PBEsol gives Ca2Zn3CdSe2Te4 (space group C2) (remark: doubtful) a mean electronic dielectric constant ε∞ of 7.030 and a directionally averaged long-wavelength refractive index of 2.651.
PBEsol gives potassium sodium antimonide (K2NaSb) (space group F-43m) (remark: doubtful) a mean electronic dielectric constant ε∞ of 8.024 and a directionally averaged long-wavelength refractive index of 2.833.
GAM gives BiGaF6 (space group R-3) a mean electronic dielectric constant ε∞ of 2.572, a directionally averaged long-wavelength refractive index of 1.604 and an optical anisotropy Δn (ne − no) of 0.018.
PBEsol gives LiAg2SbS4 (space group I-4) (remark: doubtful) a mean electronic dielectric constant ε∞ of 8.676 and a directionally averaged long-wavelength refractive index of 2.946.